With rev-vdW-DF2, we obtain for a two-dimensional (2D) nanosheet of BN (boron nitride) (Fmm2, No. 42) (5-layer slab) (remark: doubtful) a height between the outermost atoms of 13.27 Å.
Calculations on neutral bismuth on the tellurium site (next to 3 Bi and 3 Sb) in a sheet of BiSbTe3 (20-atom simulation cell) with DFT-PBE yield a height between the outermost atoms of 7.545 Å, a mean outward shift of the defect site's first shell of neighbours of -0.018 Å and a largest shift of a host atom of 0.089 Å.
With DFT-r2SCAN, we obtain for chlorine-site sulfur in a sheet of YCl (yttrium monochloride) (S doping level: 12.5%) a height between the outermost atoms of 6.230 Å, a mean distance from the doped site to its 3 nearest neighbours of 2.614 Å and a change in area per atom of 4.540 %.
Calculations on a thin (11-20)-oriented layer of PdAu (around 8 angstroms thick, outermost gold swapped out for silver) with DFT-PBEsol (remark: doubtful) yield a height between the outermost atoms of 7.074 Å.
With DFT-PBEsol, we obtain for germanium-site gallium in a sheet of GeS2 (germanium disulfide) (Ga doping level: 25%) a height between the outermost atoms of 2.977 Å, a mean distance from the doped site to its 4 nearest neighbours of 2.291 Å and a change in area per atom of -1.236 %.
With DFT-PBE, we obtain for neutral sulfur on the molybdenum site in a sheet of MoS2 (molybdenum disulfide) (supercell of 36 atoms at an in-plane biaxial strain of -2.4%) a height between the outermost atoms of 3.197 Å, a mean outward shift of the defect site's first shell of neighbours of 0.042 Å and a largest shift of a host atom of 0.079 Å.
Calculations on sulfur-site phosphorus in a sheet of InS (indium monosulfide) (P doping level: 12.5%) with DFT-r2SCAN yield a height between the outermost atoms of 5.096 Å, a mean distance from the doped site to its 3 nearest neighbours of 2.500 Å and a change in area per atom of 2.522 %.
With DFT-PBEsol, we obtain for a neutral antimony monovacancy (6-fold site) in a sheet of Sb2Se3 (antimony selenide) (30-atom simulation cell) a height between the outermost atoms of 5.800 Å, a mean outward shift of the defect site's first shell of neighbours of -0.033 Å and a largest shift of a host atom of 0.440 Å.